{"formula": "Ti4MoCo3", "sg": "P4/mmm", "xc": "MS0", "ΔHf [eV/atom]": -0.34}
{"formula": "MgB2C2", "sg": "Pnnm", "xc": "OFR2", "ΔHf [eV/atom]": -0.21}